Simulation summary

a-SiO₂ (4.1 OH/nm²), reaction OH* + benzotriazole → C6H4N3* + H2O, lateral cell area 1.45 nm², under 10 Pa of gas by transition-state theory on optB88-vdW//r²SCAN+rVV10 (remark: not checked against measurements; one patch of a glass that a learned potential made; the slab has a lower form) => Arrhenius activation energy for desorption of the gaseous product at 250 °C 0.48 eV, base-10 logarithm of the product desorption rate constant in s⁻¹ at 250 °C 10.6